DFT results

Task: estimate the HSE12s result for monoclinic Mo6 Nb1 W3 (space group P2_1/m, no. 11).
Answer: mean density of states in a window of roughly ±0.4 eV centred on EF 0.384 states/eV per atom

Task: estimate the DFT (r2SCAN) result for Ge_Al (site 2 of 2) in monoclinic Al2 As3 B3 Sb2 (space group C2, no. 5) (substituted fraction x = 1/10).
Answer: mean density of states in a window of roughly ±0.4 eV centred on EF 0.186 states/eV per atom

Task: estimate the WC result for Pb substituting for Sn (next to 4 Ag, 1 Au, 2 Cu and 3 Sn) in AuAg4CuSn4 (space group Pm) (25% Pb).
Answer: mean density of states in a window of roughly ±0.4 eV centred on EF 0.352 states/eV per atom

Q: What does r2SCAN+rVV10 give for tetragonal Al5 Cu1 Mn4 (space group P4/mmm, no. 123)?
A: The mean density of states in a window of roughly ±0.4 eV centred on EF is 0.444 states/eV per atom, the DOS spin polarization near EF is -27.48 % and the largest on-site spin moment is 2.940 Bohr magnetons.

Task: estimate the hybrid DFT (HSE06) result for tetragonal Al3 Ba1 Zn1 (space group I4mm, no. 107).
Answer: mean density of states in a window of roughly ±0.4 eV centred on EF 0.281 states/eV per atom

Task: estimate the DFT (PBEsol) result for Al_Ga (next to 4 Ni and 8 Rh) in tetragonal Au1 Ga2 Ni1 Rh4 (space group P4/mmm, no. 123) (substituted fraction x = 1/8).
Answer: mean density of states in a window of roughly ±0.4 eV centred on EF 1.030 states/eV per atom, DOS spin polarization near EF -7.98 %, net magnetic moment of the simulation cell (spin only) 6.08 Bohr magnetons and largest on-site spin moment 0.678 Bohr magnetons

Q: What does DFT (PBEsol) give for Bi_Ga in rock-salt GaTe (space group Fm-3m, no. 225) (substituted fraction x = 1/27) (remark: doubtful)?
A: The mean density of states in a window of roughly ±0.4 eV centred on EF is 0.462 states/eV per atom.

Q: What does hybrid DFT (HSE06) give for Pd5Se8 (space group I-4m2)?
A: The mean density of states in a window of roughly ±0.4 eV centred on EF is 0.230 states/eV per atom.

Task: estimate the hybrid DFT (HSE06) result for Ca_Mo in cubic perovskite BaMoO3 (substituted fraction x = 1/8).
Answer: mean density of states in a window of roughly ±0.4 eV centred on EF 0.276 states/eV per atom

Q: What does TM give for Sn substituting for Ru in Ru4Cu3O12 (space group Im-3) (25% Sn)?
A: The mean density of states in a window of roughly ±0.4 eV centred on EF is 0.598 states/eV per atom.

Q: What does TM give for Al_i[0] in orthorhombic Al1 In2 Sb3 (space group Pmmn, no. 59) (calculated in a cell of 24 atoms)?
A: The mean density of states in a window of roughly ±0.4 eV centred on EF is 0.377 states/eV per atom.

Q: What does DFT (PBEsol) give for Pt_Cu in cubic Cu3 S4 Sb1 (space group P-43m, no. 215) (substituted fraction x = 1/12)?
A: The mean density of states in a window of roughly ±0.4 eV centred on EF is 0.429 states/eV per atom.